perovskite SmMnO3 by r²SCAN+U => E_f -3.0 eV atom⁻¹
V2O3 in C2/c by r²SCAN+U => E_f -2.5 eV atom⁻¹; vs experiment: V2O3 (hexagonal, R-3c): formation enthalpy = -1218.8 kJ/mol (298 K)
Cs5Ac5Ta6Nb4O35 in P4, tetragonal by r²SCAN => E_f -3.2 eV atom⁻¹
Ti5AlSb3 in P6_3/mcm, hexagonal by r²SCAN => E_f -0.6 eV atom⁻¹
TaNiPd2 in I4/mmm by r²SCAN => E_f -0.4 eV atom⁻¹
CsB4O6 in Pbam, orthorhombic by r²SCAN => E_f -2.4 eV atom⁻¹
Cs2Li2HfS4 in P4_2/mcm, tetragonal by r²SCAN => E_f -1.6 eV atom⁻¹
8H-ZnS in P63mc by HSE06 => E_f -1.0 eV atom⁻¹; vs experiment: ZnS (sphalerite, F-43m): formation enthalpy = -205.98 kJ/mol (298.15 K)
Cs2Ba2Te3 in I2_13, cubic by r²SCAN+rVV10 => E_f -1.7 eV atom⁻¹
Na3Ti14N18 in P-31m, trigonal by r²SCAN => E_f -1.6 eV atom⁻¹
Ti5Re4Hg3 in P4/mmm by r²SCAN+rVV10 => E_f -0.3 eV atom⁻¹
Er5Pd2Cu in I4/mcm by r²SCAN => E_f -0.5 eV atom⁻¹
CeY11Co35GaB24 in Cm, monoclinic by r²SCAN => E_f -0.4 eV atom⁻¹
RbY21Ni14Si14Cl14 in R-3 by r²SCAN+rVV10 => E_f -1.4 eV atom⁻¹
Si in P4_12_12, tetragonal by r²SCAN+rVV10 => E_f 0.1 eV atom⁻¹
NaLaS2 in C2/m, monoclinic by r²SCAN => E_f -2.1 eV atom⁻¹
CaCo3As8O16 in P2/m, monoclinic by r²SCAN => E_f -1.4 eV atom⁻¹
Ca3WO6 in R3 by HSE06 => E_f -2.8 eV atom⁻¹; vs experiment: Ca3WO6 (P21/c): formation enthalpy = -2933 kJ/mol (298 K)
LaBiO2I2 in P4mm, tetragonal by r²SCAN+D4 => E_f -2.1 eV atom⁻¹
Sr4CaMgAl4N8 in C2, monoclinic by r²SCAN => E_f -1.2 eV atom⁻¹
Pd2GaSn3 in R-3m, rhombohedral by r²SCAN => E_f -0.3 eV atom⁻¹
Sc8InSeS11 in P-3m1 by r²SCAN => E_f -2.0 eV atom⁻¹
Ga5Al3GeO14 in C2/m, monoclinic by r²SCAN => E_f -2.4 eV atom⁻¹
Ti2Rh3GeSb3 in P3m1, trigonal by PBEsol => E_f -0.6 eV atom⁻¹
HfNi4Ag in F-43m, cubic by r²SCAN => E_f -0.3 eV atom⁻¹
YCo3Ga2 in Cmmm by r²SCAN => E_f -0.3 eV atom⁻¹
Rb4Sc3Sb3Se8 in P-3m1, trigonal by r²SCAN+rVV10 => E_f -1.4 eV atom⁻¹
GdYAl2O6 in Pmn2_1, orthorhombic by r²SCAN => E_f -3.6 eV atom⁻¹
Ti2V3CrB2C4 in Amm2, orthorhombic by PBEsol => E_f -0.7 eV atom⁻¹
W2O3(BO3)2 in R-3c, rhombohedral by r²SCAN => E_f -2.3 eV atom⁻¹
Mg2RhTe3 in P63/mmc by r²SCAN => E_f -0.7 eV atom⁻¹
LiRuO3 in C2/c, monoclinic by r²SCAN => E_f -1.5 eV atom⁻¹